{"formula": "InN (0001) surface, 2×2, In adatoms, otherwise adsorbate-free", "case": "reaction Ga(C2H5)3(g) → Ga(C2H5)2* + C2H5* (dissociative adsorption; Ga(C2H5)2 goes to the In adatom and C2H5 to the In rest atom) at an adatom and the nearest rest atom (bare In and bare In), 1.30 nm² cell", "xc": "rev-vdW-DF2//r²SCAN+rVV10", "remark": "r2SCAN+rVV10 missed its lab check on barriers; a barrierless path may exist; a lower path may exist; its electronic state is in doubt", "ETS relative to separated reactants [eV]": -0.86}
{"formula": "amorphous SiBCN network in which 8% of the atoms are hydrogen (simulation cell Si₂₈B₂₄N₅₄C₈H₁₀)", "case": "reaction B-C + CH3OH → B-OCH3 + H-C of one molecule with one B-C bond, lowest found in a search over such bonds", "xc": "r²SCAN+rVV10", "remark": "barely checked against measurements; the glass is a bond-switching model; this glass's gap and easiest reactions may be those of defects; probably about 0.2 eV too low, to judge by coupled cluster on molecules; the molecule may have easier ways to react", "TS energy (relative to the isolated molecule and bare glass) [eV]": 0.82}
{"formula": "amorphous Si₄₀O₇₀ (SiOₓ, x = 1.75)", "case": "reaction Si-Si + HCl → Si-Cl + H-Si of one molecule with one Si-Si bond, at one 2.3 Å bond picked for a low product, with the attacked Si bonded to 3 O and 1 Si, and the leaving Si to 3 O and 1 Si at angles of 110°, 110° and 111° to the bond", "xc": "rev-vdW-DF2 on r²SCAN+rVV10 geometries", "remark": "barely checked against measurements; the glass is a bond-switching model; other bonds change too; probably about 0.2 eV too low, to judge by coupled cluster on molecules; the highest of 2 saddles", "TS energy (relative to the isolated molecule and bare glass) [eV]": 1.98, "Ea (from the molecule's lowest state next to the bond) [eV]": 2.38}
{"formula": "As₂Se₃ in non-crystalline form", "case": "reaction Se-Se + H2O → Se-OH + H-Se of one molecule with one Se-Se bond, lowest found in a search over such bonds", "xc": "r²SCAN on r²SCAN+rVV10 geometries", "remark": "barely checked against measurements; a learned potential made the glass; probably about 0.2 eV too low, to judge by coupled cluster on molecules", "TS energy (relative to the isolated molecule and bare glass) [eV]": 1.34}
{"formula": "Si₂₈B₆P₄O₇₅ glass (a borophosphosilicate with Si, B and P in the atomic proportions 14:3:2)", "case": "reaction B-O + HBr → B-Br + H-O of one molecule with one B-O bond, at one 1.35 Å bond picked for a low product, with the attacked B bonded to 3 O, and the leaving O to 1 B and 1 Si at an angle of 134° to the bond", "xc": "r²SCAN+rVV10", "remark": "barely checked against measurements; the glass is a bond-switching model; probably about 0.2 eV too low, to judge by coupled cluster on molecules; the attacked bond doesn't fully break", "TS energy (relative to the isolated molecule and bare glass) [eV]": 0.75, "Ea (from the molecule's lowest state next to the bond) [eV]": 0.63}
{"formula": "bare m-WO₃(001)", "case": "reaction AlMe3 → AlMe2* + Me* (dissociative adsorption), 1.08 nm² cell", "xc": "RPBE//r²SCAN+rVV10", "remark": "r2SCAN+rVV10 missed its lab check on barriers", "ETS relative to separated reactants [eV]": 1.26, "Ea,rev (from an intermediate) [eV]": 0.41}
{"formula": "amorphous Si4O5N2", "case": "reaction Si-O + HCl → Si-Cl + H-O of one molecule with one Si-O bond, at one 1.64 Å bond picked for a low transition state and for a low product, with the attacked Si bonded to 3 O and 1 N, and the leaving O to 2 Si at an angle of 94° to the bond", "xc": "rev-vdW-DF2 on r²SCAN+rVV10 geometries", "remark": "barely checked against measurements; a learned potential made the glass; probably about 0.2 eV too low, to judge by coupled cluster on molecules", "TS energy (relative to the isolated molecule and bare glass) [eV]": 0.09, "Ea (from the molecule's lowest state next to the bond) [eV]": 0.54}
{"formula": "amorphous GeSe", "case": "reaction Ge-Ge + H2O → Ge-OH + H-Ge of one molecule with one Ge-Ge bond, mean over 3 typical bonds", "xc": "r²SCAN+rVV10", "remark": "barely checked against measurements; a learned potential made the glass; probably about 0.2 eV too low, to judge by coupled cluster on molecules; many such bonds gave no path; at some sites the attacked bond doesn't fully break; at some sites it includes a lasting rearrangement of the glass", "TS energy (relative to the isolated molecule and bare glass) [eV]": 1.69}
{"formula": "amorphous Ta3N5", "case": "reaction Ta-N + NH3 → Ta-NH2 + H-N of one molecule with one Ta-N bond, mean over 2 typical bonds", "xc": "rev-vdW-DF2 on r²SCAN+rVV10 geometries", "remark": "barely checked against measurements; a learned potential made the glass; probably about 0.2 eV too low, to judge by coupled cluster on molecules; the search is unsure in glasses with a metal; the molecule may have easier ways to react; at some sites the attacked bond doesn't fully break", "TS energy (relative to the isolated molecule and bare glass) [eV]": 2.46}
{"formula": "carbon-doped oxide (SiCOH) with one CH3 for every three Si (amorphous Si₃₀C₁₀O₅₅H₃₀ model)", "case": "reaction Si-O + CH3OH → Si-OCH3 + H-O of one molecule with one Si-O bond, at one 1.64 Å bond picked as typical, with the attacked Si bonded to 3 O and 1 C, and the leaving O to 2 Si at an angle of 132° to the bond", "xc": "rev-vdW-DF2 on r²SCAN+rVV10 geometries", "remark": "barely checked against measurements; the glass is a bond-switching model; probably about 0.2 eV too low, to judge by coupled cluster on molecules", "TS energy (relative to the isolated molecule and bare glass) [eV]": 1.19, "Ea (from the molecule's lowest state next to the bond) [eV]": 1.58}
{"formula": "Al₃O₃N in non-crystalline form", "case": "reaction Al-O + NH3 → Al-NH2 + H-O of one molecule with one Al-O bond, lowest found in a search over such bonds", "xc": "r²SCAN on r²SCAN+rVV10 geometries", "remark": "barely checked against measurements; a learned potential made the glass; probably about 0.2 eV too low, to judge by coupled cluster on molecules; the search is unsure in glasses with a metal; the attacked bond doesn't fully break; a higher saddle may lie on the way", "TS energy (relative to the isolated molecule and bare glass) [eV]": 1.28}
{"formula": "silicon-rich hydrogenated amorphous silicon nitride (SiN:H) with 13% H (modelled as Si52N56H16)", "case": "reaction Si-H + H2 → Si-H + H2 of one molecule with one Si-H bond, lowest found in a search over such bonds", "xc": "PBE0-D3(BJ) on r²SCAN+rVV10 geometries", "remark": "barely checked against measurements; the glass is a bond-switching model; probably about 0.2 eV too low, to judge by coupled cluster on molecules", "TS energy (relative to the isolated molecule and bare glass) [eV]": 1.77}